First-principles data

[transition-state theory on rev-vdW-DF2//r2SCAN+rVV10] α-cristobalite SiO2(101) surface with 4.9 single silanol groups/nm², reaction Zn-O-H* + InMe3 → Zn-O-InMe2* + CH4 (next cycle's ligand exchange; following O-H* + ZnMe2 → O-ZnMe* + CH4 and then O-ZnMe* + H2O → O-Zn(OH)* + CH4; the grafted Zn is bonded to one O and one OH of the surface), 1.63 nm² cell (remark: r2SCAN+rVV10 missed its lab check on barriers; a lower path may exist): base-10 logarithm of the forward reaction rate (s⁻¹ per vacant site) for the gaseous reactant at 1 Torr and 100 °C = 2.4, base-10 logarithm of the forward reaction rate (s⁻¹ per vacant site) for the gaseous reactant at 1 Torr and 200 °C = 2.1, base-10 logarithm of the forward reaction rate (s⁻¹ per vacant site) for the gaseous reactant at 1 Torr and 300 °C = 1.9, base-10 logarithm of the forward reaction rate (s⁻¹ per vacant site) for the gaseous reactant at 1 Torr and 400 °C = 1.8, common logarithm of the rate coefficient in s⁻¹ for reaction from the adsorbed state at T = 100 °C = 4.0, common logarithm of the rate coefficient in s⁻¹ for reaction from the adsorbed state at T = 200 °C = 5.9